When an O atom (bonded to 2 In and 2 Zn; 3.91 Å from the defect) at an O vacancy with one H 2.9 Å away (charge -1; as H on metal; the missing O was bonded to 2 In, 1 Ga and 1 Zn; the metals nearest to the vacant site are In at 1.4 Å, Ga at 1.7 Å, In at 2.5 Å, Zn at 2.5 Å and In at 3.6 Å) in In-Ga-Zn oxide (amorphous, 3:1:1 metal atomic ratio) is calculated with HSE06 on r2SCAN geometries (remark: such values missed their lab check; a learned potential made the glass; metals trap two of the electrons, and in HSE06 such forms are almost never as stable as charge +1), the quadrupole coupling C_Q of ¹⁷O is 1.24 MHz.

When an O atom (bonded to 1 In and 3 Zn; 1.90 Å from the defect) at interstitial H (charge +1; as a hydroxyl; nearest metals Zn at 2.4 Å, Zn at 2.5 Å, In at 2.6 Å, Zn at 2.6 Å and Zn at 3.0 Å) in non-crystalline In-Zn oxide of metal composition In:Zn = 2:1 is calculated with HSE06 on r2SCAN geometries (remark: such values missed their lab check; a learned potential made the glass), the quadrupole coupling C_Q of ¹⁷O is 2.27 MHz.

When an O atom (bonded to 3 In and 1 Zn; 3.19 Å from the defect) at an O vacancy (charge 0; the missing O was bonded to 2 In and 2 Zn; nearest metals In at 1.8 Å, In at 1.9 Å, Zn at 2.0 Å, Zn at 2.6 Å and Ga at 3.7 Å) in In-Ga-Zn oxide (amorphous, 5:1:6 metal atomic ratio) is calculated with LAK on r2SCAN geometries (remark: such values missed their lab check; a learned potential made the glass), the quadrupole coupling C_Q of ¹⁷O is -1.35 MHz.

When an O atom (bonded to 3 In; 3.37 Å from the defect) at an O vacancy holding one H (charge +1; as H on metal; the missing O was bonded to 4 In; nearest metals In at 2.0 Å, In at 2.4 Å, In at 2.5 Å, In at 2.6 Å and In at 3.4 Å) in a-In₂O₃ is calculated with HSE06 on r2SCAN geometries (remark: such values missed their lab check; a learned potential made the glass), the quadrupole coupling C_Q of ¹⁷O is 4.29 MHz.

We ran r²SCAN on an O atom (bonded to 3 Ga; 2.91 Å from the defect) at an O vacancy holding one H (charge +1; as H on metal; the missing O was bonded to 3 Ga; nearest metals Ga at 2.0 Å, Ga at 2.0 Å, Ga at 2.2 Å, Ga at 3.1 Å and Ga at 3.3 Å) in a-Ga₂O₃ (remark: such values missed their lab check; a learned potential made the glass) and found that its quadrupole coupling C_Q of ¹⁷O is 4.45 MHz and its field-gradient asymmetry η is 0.51.

We ran HSE06 on r2SCAN geometries on an O atom (bonded to 3 Ga; 3.48 Å from the defect) at an O vacancy with two H 3.4 and 5.8 Å away (charge +2; as one H on metal and a hydroxyl; the missing O was bonded to 2 Ga and 1 Zn; the metals nearest to the vacant site are Ga at 1.7 Å, Ga at 2.0 Å, Zn at 2.2 Å, Ga at 3.3 Å and Zn at 3.4 Å) in non-crystalline Ga-Zn oxide of metal composition Ga:Zn = 2:1 (remark: such values missed their lab check; a learned potential made the glass; includes a lasting rearrangement of the glass) and found that its quadrupole coupling C_Q of ¹⁷O is 5.15 MHz.

We ran r²SCAN on an O atom (bonded to 2 Ga and 1 Zn; 2.89 Å from the defect) at an O vacancy holding one H (charge +1; as H on metal; the missing O was bonded to 1 In, 2 Ga and 1 Zn; nearest metals Ga at 1.8 Å, Zn at 2.1 Å, Ga at 2.3 Å, In at 2.4 Å and Ga at 3.5 Å) in In-Ga-Zn oxide (amorphous, 1:4:1 metal atomic ratio) (remark: such values missed their lab check; a learned potential made the glass) and found that its quadrupole coupling C_Q of ¹⁷O is 5.38 MHz and its field-gradient asymmetry η is 0.51.

We ran LAK on r2SCAN geometries on an O atom (bonded to 2 In and 1 Ga; 3.64 Å from the defect) at an O vacancy holding two H (charge 0; as two H on metals; the missing O was bonded to 2 In and 2 Ga; nearest metals Ga at 1.8 Å, In at 2.3 Å, Ga at 2.5 Å, In at 2.6 Å and Ga at 3.5 Å) in non-crystalline In-Ga oxide of metal composition In:Ga = 3:1 (remark: such values missed their lab check; a learned potential made the glass) and found that its quadrupole coupling C_Q of ¹⁷O is 4.99 MHz.